With HSE06 + one-dimensional multiphonon theory, we obtain for Fe_Zn in wurtzite ZnO [P63mc] (overall spin moment 5 μB when the defect charge is +1, 4 μB when it is 0) (remark: other routes probably dominate; such values missed their lab check badly, and real capture can be far faster) a direct NMP electron capture cross section, 300 K, charge state +1 of 5.9e-20 cm², a direct NMP electron capture cross section, 150 K, charge state +1 of 5.5e-21 cm², a direct NMP electron capture cross section, 450 K, charge state +1 of 2.5e-19 cm², a nonradiative electron capture coefficient at 300 K, direct multiphonon emission, for a center initially in charge state +1 of 1.4e-12 cm³/s, a local Arrhenius activation energy of the electron-capture cross-section σ_n at about 300 K, trap charge +1 before capture of 0.10 eV and a hole capture cross-section σ_p at 300 K via direct multiphonon emission, defect charge q = 0 before capture of 2.5e-23 cm².
Calculations on the (Vac_O + C_Al) complex in corundum (Al2O3) (spin-polarized, total moment 0 μB at charge state +1 and 1 μB at charge state 0, not the lowest-energy structure but a metastable one at charge state 0) with r2SCAN + one-dimensional multiphonon theory with HSE06 coupling (remark: one charge is never the lowest (negative U); other routes probably dominate; such values missed their lab check badly, and real capture can be far faster) yield a hole capture cross-section σ_p at 300 K via direct multiphonon emission, defect charge q = 0 before capture of 1.7e-23 cm².